According to SCAN, C40 TaSi2 (P6422) (-0.75% biaxial strain in the (0001) plane) has an electronic DOS in a window of about ±0.2 eV centered on the Fermi energy of 0.348 states/eV per atom.